Computed values

Formula, Space group, System, Theory, Work function Φ [eV]
Al4In3Sr11 (100), No. 225, terminated by Sr6In4 over 4 Sr, r²SCAN, 2.93
Ta8CN7, Fm-3m, "(111) surface, ending in 4 Ta over CN3", r²SCAN, 5.03
ScCo2CP, Cmcm, "(001) surface, ending in half a plane of ScP over Co", r²SCAN, 3.49
NiP3Si3 (100), No. 4, terminated by half a layer of Si over SiP, r²SCAN, 5.28
Au2CaGe2 (101), No. 139, terminated by Ca over Au, r²SCAN, 2.56
Ho5Sb3, P63/mcm, "(10-10) surface, ending in Sb over Ho", r²SCAN+rVV10, 3.93
BiO2Y2 (103), No. 139, terminated by O over Y2Bi, r²SCAN, 3.56
L12 In3Sc (110), -, terminated by 2 In over ScIn, r²SCAN, 4.07
Au2Mg3Sn (100), No. 123, terminated by Au2Sn over 3 Mg, r²SCAN, 4.50
Bi12O20Y (111), No. 197, "terminated by 3 O over 3 Bi, 3 O and 3 O", r²SCAN, 5.44
LaMo6Se4S4, P1, "(101) surface, ending in Se over S", r²SCAN, 5.14
NbSc2 (001), No. 12, terminated by ScNb over ScNb, r²SCAN, 3.93